1. tetragonal FePt4Pd4 (#139): EAM (force field) shear modulus (Hill average) 68.98 GPa, Young's modulus (Hill average) 189.9 GPa, elastic constant C11 359.6 GPa, elastic constant C12 176.6 GPa, elastic constant C13 227.9 GPa, elastic constant C33 319.4 GPa
2. orthorhombic triuranium octoxide (#65), +1.5% (010) biaxial strain: GGA-PBEsol longest distance from U to its first shell of neighbours 2.326 Å, strain normal to the (010) plane -0.809 %